{"formula": "gas-phase dissociative electron attachment e⁻ + TeMe(NiPr2) → TeMe + NiPr2⁻", "xc": "CCSD(T)//ωB97X-D3(BJ)", "remark": "not checked against measurements", "thermochemical threshold energy at 0 K [eV]": 0.90}
{"formula": "MoSi₂ (molybdenum disilicide)", "sg": "I4/mmm, no. 139", "case": "vanadium in an interstitial position", "xc": "optB86b-vdW on r2SCAN geometries", "remark": "not checked against measurements; may not be converged with the cell's size", "solution energy (against bulk V) [eV]": 5.61}
{"formula": "(0001̄) face of 4H-SiC with one H on each top C atom, after adsorbing 24.4 O atoms per nm²", "case": "removal of one surface atom as SiO(g), 0.98 nm² cell", "xc": "HSE06//r2SCAN+rVV10", "remark": "not checked against measurements; a rebuilt layer, which a real surface needn't reach; an upper bound; its electronic state is in doubt; on the hexagonally stacked one of this polytype's two terraces", "removal energy (at the easiest site found, with any ligands taken from the surface) [eV]": 8.89}
{"formula": "HfN (hafnium nitride)", "sg": "Fm3̄m, no. 225", "case": "freestanding (110) thin film (t = 0.64 nm), 4 atomic layers", "xc": "RPBE on rescaled r2SCAN geometries", "remark": "this method missed its lab check on elements' work functions", "work function [eV]": 3.60}
{"formula": "ordered Hf₀.₅Zr₀.₅O₂", "sg": "Pc, no. 7", "case": "nitrogen–scandium complex (N_O–Sc_Hf), an ordered alloy, in its lowest form at each charge", "xc": "HSE", "remark": "the supercell may bias an open shell's anisotropy; a charge isn't stable at this strain; not checked against measurements", "change in formation energy at +2% biaxial strain in the (001) plane (charge +1, Fermi level at the valence band top) [meV]": -79}
{"formula": "amorphous In-Ga-Zn oxide (In:Ga:Zn = 2:1:1)", "case": "O atom (bonded to 2 In, 1 Ga and 1 Zn; 3.48 Å from the defect) at an O vacancy with one H 2.6 Å away (charge -1; as H on metal; the missing O was bonded to 3 In; the metals nearest to the vacant site are In at 1.7 Å, In at 1.8 Å, In at 2.3 Å, In at 3.1 Å and Ga at 3.4 Å)", "xc": "r²SCAN", "remark": "such values missed their lab check; a learned potential made the glass; it may ionize in a larger cell; metals trap two of the electrons, and in HSE06 such forms are almost never as stable as charge +1", "quadrupole coupling C_Q of ¹⁷O [MHz]": -2.58, "field-gradient asymmetry η": 0.41}
{"formula": "a single Fe adatom at a B step (with a triangular microfacet) of Ru(0001)", "xc": "RPBE", "energy at the step's foot relative to the terrace [eV]": -0.525}
{"formula": "NH₄⁺-assisted Si–N cleavage by aqueous HF₂⁻ in the Si(CH₂SiH₃)(OH)₂-NHSiH₃ model of SiCN", "case": "3 further explicit waters, etchant at 1 mol/L, its parts already together, associative path", "xc": "ωB97M-V/C-PCM//B3LYP-D4", "remark": "this method missed its lab check; ωB97M-V's Si-N barriers are far below those from measured etch rates", "Gibbs energy barrier at 25 °C (largest rise from the reactants or any minimum reached first) [kJ/mol]": 68.5, "log10 of the Eyring rate per bond in s⁻¹ (25 °C, 1 mol/L of preassociated etchant)": 0.8}
{"formula": "bare AlN(10-10)", "case": "Si atom (bonded to 3 H and N) of intact adsorbed SiH3(NiPr2), coverage 1.08 per nm²", "xc": "r2SCAN+rVV10", "remark": "at best metastable, as a reacted form is lower", "shortest bond length Si-H [Å]": 1.46, "longest bond length Si-H [Å]": 1.51, "bond length Si-N [Å]": 1.79, "height above the adsorbate-free surface's top heavy atom [Å]": 2.6}
{"formula": "In/Y co-doped rocksalt AlN with 12.5% In and 12.5% Y on the cation sites", "case": "stress-free, one quasi-random Al36In6Y6N48 cell", "xc": "GGA-PBEsol", "remark": "not checked against measurements", "lattice constant a [Å]": 4.270}
{"formula": "amorphous SiOCN with 11 at.% H (Si₄₀O₄₀N₁₈C₁₀H₁₄ model)", "case": "reaction Si-O + H2S → Si-SH + H-O of one molecule with one Si-O bond, at one 1.68 Å bond picked for a low product, with the attacked Si bonded to 2 O, 1 N and 1 C, and the leaving O to 2 Si at an angle of 153° to the bond", "xc": "r2SCAN+rVV10", "remark": "not checked against measurements; the glass is a bond-switching model", "energy of the molecule beside the bond before it reacts (relative to the free gas and the empty glass) [eV]": -0.64}
{"formula": "encounter complex of InF₃ and HN(CH₃)₂ in the gas-phase protolysis yielding In(N(CH₃)₂)F₂ and HF", "case": "singlet", "xc": "ωB97X-D3(BJ)", "In-F distance (bond that the reaction breaks) [Å]": 1.95, "In-F Mayer bond order (bond that the reaction breaks)": 0.82, "H-N distance (bond that the reaction breaks) [Å]": 1.02, "H-N Mayer bond order (bond that the reaction breaks)": 0.95, "In-N distance (bond that the reaction forms) [Å]": 2.23, "In-N Mayer bond order (bond that the reaction forms)": 0.45}
{"formula": "clean silicon (100) surface with p(2×2) dimer buckling", "case": "band of the antisymmetric Si-C stretch of CH3 bonded to Si (mixed with the rock of CH3 bonded to Si; 2 modes per cell) at the reacting site after the step SiMe3(NMe2) → SiMe3* + NMe2*, 1.2 nm² cell", "xc": "GGA-PBEsol", "remark": "the product may have lower forms", "mean length of the stretching bonds [Å]": 1.879}
{"formula": "gaseous TiF4(NH3)", "case": "name: amminetetrafluorotitanium", "xc": "CCSD(T)//ωB97X-D3(BJ)", "remark": "not checked against measurements", "vertical ionization energy [eV]": 12.91, "adiabatic ionization energy (the cation is in loosely held pieces) [eV]": 10.39, "vertical electron affinity [eV]": 0.17, "adiabatic electron affinity [eV]": 1.11}
{"formula": "GaN (gallium nitride)", "case": "manganese–vacancy complex (Mn_Ga–V_N), charge -1, spin 2, about C1 symmetry, nucleus: Ga with 3 N at 1.96 to 2.00 Å, 2.82 Å from the atom with the most spin", "xc": "DD-PBE0 on HSE06 geometries", "remark": "may be spin-contaminated", "net spin on the atom (in its Voronoi cell) [electrons]": -0.044}
{"formula": "gas-phase reaction CH3CH2N(CH3)CH3 → N(CH3)2 + C2H5", "xc": "PBE0-D3(BJ)", "reaction enthalpy at 298 K [kJ/mol]": 309.1, "reaction entropy at 298 K and 1 bar [J/(mol K)]": 202}
{"formula": "non-crystalline In–Ga–Zn oxide with [In]:[Ga]:[Zn] = 1:3:2", "case": "O atom (bonded to 1 In, 1 Ga and 2 Zn; 3.05 Å from the defect) at an O vacancy (charge +2; the missing O was bonded to 1 In, 2 Ga and 1 Zn; nearest metals In at 2.0 Å, Ga at 2.3 Å, Zn at 2.4 Å, Ga at 2.4 Å and In at 2.7 Å)", "xc": "r²SCAN", "remark": "not checked against measurements; a learned potential made the glass; includes a lasting rearrangement of the glass; without the cell's charged background, about 0.2 eV higher per unit of positive charge; with the core hole its sign may differ", "initial-state O 1s binding-energy shift (relative to its element's mean in the defect-free film) [eV]": -0.06, "initial-state O 1s binding-energy shift (relative to the same atom without the defect) [eV]": -0.34}
{"formula": "amorphous In-Ga oxide (In:Ga = 1:1)", "case": "O atom (bonded to 4 In at 2.12 to 2.21 Å), defect-free, quenched sample 5", "xc": "r²SCAN", "remark": "such values missed their lab check; a learned potential made the glass", "quadrupole coupling C_Q of ¹⁷O [MHz]": 1.52, "field-gradient asymmetry η": 0.74}
{"formula": "clean Rh(111)", "case": "band of the symmetric Rh-O stretch of OH bonded to three Rh (one mode per cell) at the reacting site after the step H2O → OH* + H* (H2O dissociates at a bond to H), 1.0 nm² cell", "xc": "GGA-PBEsol", "remark": "such values missed their lab check in r2SCAN+rVV10; the product may have lower forms", "harmonic wavenumber [cm-1]": 426}
{"formula": "OH adsorbed on CO-precovered Mo(110) with 10.7 CO per nm²", "case": "1.12 nm² cell", "xc": "rev-vdW-DF2", "shortest bond from adsorbate O to surface Mo [Å]": 2.11, "O-H bond length within the adsorbate [Å]": 0.98}
{"formula": "bare NiAl(110)", "case": "ordered monolayer of the thiol C2H6S (R-SH → RS* + ½ H2, R = ethyl)", "xc": "optB88-vdW on rev-vdW-DF2 geometries", "remark": "not checked against measurements; a small difference, which magnifies errors", "reaction energy per added molecule (on going from 3.46 to 4.33 per nm², negative if favourable) [eV]": -1.2}
{"formula": "RuAl (ruthenium aluminide)", "sg": "Pm3̄m, no. 221", "case": "pair of carbon and hydrogen interstitials, CsCl type structure, 108-site supercell", "xc": "RPBE on rescaled r2SCAN geometries", "remark": "not checked against measurements", "binding energy (of the most stable configuration found, positive if they attract) [eV]": 0.010}
{"formula": "solid In(C4H10NO)(Me)2 (C4H10NO has SMILES CNCCC[O-])", "case": "molecular crystal, space group P21, 2 formula units per primitive cell, hypothetical packing copied from the Ga analogue", "xc": "r2SCAN-D4//rev-vdW-DF2", "remark": "the same calculation in rev-vdW-DF2 missed its lab check on differences between like compounds; melting and decomposition are ignored; this method overstates metal-organics' vapor pressures, on average over tenfold; the real compound may be bridged, and far less volatile", "log10 of the vapor pressure in Pa (100 °C)": 0.9}
{"formula": "excess Pt atom in non-crystalline Ta₅₀C₂₅N₂₅", "case": "relaxed from the largest voids, mean over sites", "xc": "PBEsol on r2SCAN geometries", "remark": "the same calculation in r2SCAN missed its lab check; a learned potential made the glass; other atoms move most in some hops; the glass settled further at some sites; an estimate, as the glass settled further at some sites; single hops understate the barrier to diffusion", "solution energy at the easiest hop's saddle (against bulk Pt) [eV]": 1.73}